Calculated properties

DFT (PBEsol) gives ZnCd3S4 (P-43m) an energy of mixing from CdS and ZnS in the F-43m structure of 9.808 meV/atom.